Calculated properties

| formula | space group | system | method | remark | result |
|---|---|---|---|---|---|
| antipolar Pbca phase of HfO2 with 12.5% of the cations replaced by La, another 6.25% by Ti and 3.12% of the O atoms removed for charge compensation | - | zero stress, one Hf26La4Ti2O62 special quasirandom structure (SQS) | PBEsol | not checked against measurements | theoretical band gap Eg (counting any defect levels) 3.22 eV |
| hydrolysis of the Si–Br bond in SiH2(SiH3)–Br (a cluster model of halogen-etched silicon) in aqueous solution | - | 3 additional explicit water molecules, pure water, associative mechanism | LC-ωPBE-D3(BJ)/SMD//B3LYP-D4 | this method missed its lab check; the change with temperature is unreliable; rough, as its top isn't a saddle | lg(k/s⁻¹) per bond from Eyring theory in pure H2O at 80 °C 8.1; lg(k/s⁻¹) per bond from Eyring theory in pure H2O at 160 °C 7.8 |
| Lu3Ir2Ge3 | Cmcm | r2SCAN-optimized geometry with lattice parameters a < b < c | HSE06 + Boltzmann transport with a constant mean free path | the same calculation in r2SCAN missed its lab check; the mean Hall coefficient's sign depends on the scattering that is assumed; so anisotropic that a polycrystal's value can lie far from the mean | ordinary RH (B ∥ a, B → 0, 295 K) -8.58 ×10⁻¹⁰ m³/C; ordinary RH at 295 K (H ∥ b, low-field limit, negative if electron-like) 0.629 ×10⁻¹⁰ m³/C; low-field ordinary Hall coeff. (295 K, B ∥ c, n-type negative) 3.06 ×10⁻¹⁰ m³/C; direction-averaged ordinary low-field Hall coefficient RH at 295 K (negative for electrons) -1.63 ×10⁻¹⁰ m³/C |
| wz-AlN:Ca,Ti with 8.33% Ca and 8.33% Ti as percentages of all cation sites | - | (0001) film, 0% biaxial strain, one Al40Ca4Ti4N48 SQS | PBEsol | not checked against measurements | open-circuit LA velocity along c, vL^D 9.56 km/s |
| a-InGaZnO4 | - | H atom (of a hydroxyl; nearest O at 1.021 and 1.58 Å; its O has Ga at 1.88 Å (which has 4 O), Zn at 2.28 Å (5 O), In at 2.31 Å (3 O)) at interstitial H (charge -1; as a hydroxyl; nearest metals Ga at 2.3 Å, Ga at 2.5 Å, Zn at 2.8 Å, In at 2.9 Å and In at 3.0 Å) | HSE06 on r2SCAN geometries | such values missed their lab check, which had only other elements; a learned potential made the glass; it may ionize in a larger cell; metals trap two of the electrons, and in HSE06 such forms are almost never as stable as charge +1; includes a lasting rearrangement of the glass | ²H quadrupole coupling C_Q (eQV_zz/h) 0.149 MHz; η (EFG) 0.03 |
| 180° ferroelectric domain wall lying in the (31-40) plane of wurtzite AlN | - | IDB*-type boundary kinked every 3½ cells, advancing by displacement of its kinks, biaxially strained by -4% in the plane normal to the polar axis | r2SCAN+rVV10 | - | ⟨d(Al)⟩ in the domain interior 1.851 Å; mean bond length of Al at the wall 1.840 Å; d_mean(Al) at the domain-wall-motion transition state 1.838 Å |
| gas-phase reaction Lu(OtBu)3 → Lu(OH)(OtBu)2 + Me2C=CH2 | - | - | transition-state theory on PBE0-D3(BJ) | not checked against measurements | log10(k∞/s⁻¹) at 200 °C -16.7; log10(k∞/s⁻¹) at 300 °C -11.5; log10(k∞/s⁻¹) at 400 °C -7.8 |
| cubic BAs | F-43m | Mg on B's site, charge -1, no free-carrier scattering, 1e20 defects/cm³ | HSE06 (partly with r2SCAN force constants) + T-matrix and Boltzmann transport | the same calculation in r2SCAN missed its lab check on dopants that give free carriers | phonon thermal conductivity at 300 K with the defect's mass mismatch but unchanged force constants 1100 W m⁻¹ K⁻¹; κ_lat at 300 K with the defect modeled as a pure force-constant perturbation 137 W m⁻¹ K⁻¹ |
| gas-phase dissociative ionization e⁻ + HfCl(OMe)2 → HfCl(OMe) + OCH3⁺ (rearranged) + 2 e⁻ | - | - | r2SCAN-D4//ωB97X-D3(BJ) | not checked against measurements; the spin-orbit correction may lower a closed shell slightly too much | thermochemical onset at 0 K 12.61 eV |
| oxygen vacancy (V_O) in the vicinity of the SiO2/Si(001) interface | - | 0.0 Å into the Si from interface 1, total charge 0, reaction: Si-Si + H2 → Si-H + H-Si | r2SCAN | one path at one site in one model; the products have a lower arrangement; not checked against measurements | ΔEFS vs. neutral site + H2(g) 0.68 eV |
| the gas-phase dissociative electron attachment e⁻ + HfH(vinyl)3 → Hf(vinyl)3 + H⁻ | - | - | ωB97M-V//ωB97X-D3(BJ) | not checked against measurements | thermochemical onset at 0 K 2.60 eV |
| bare Ru(0001) | - | reaction HfCp2Cl2 → Hf(C5H5)2Cl* + Cl* (HfCp2Cl2 = dichlorobis(cyclopentadienyl)hafnium) at a full inhibitor layer of aniline (bound by aniline → C6H6N* + ½ H2; 1.9 per nm²), less one molecule per cell,, 1.57 nm² cell | optB88-vdW//r2SCAN+rVV10 | not checked against measurements; an unconfirmed saddle | ETS relative to the separated reactants -1.33 eV; ΔE‡ (from the adsorbed state) 0.06 eV; inhibitor-induced shift in transition-state energy (inhibited minus uninhibited surface, each at its best site) 0.20 eV |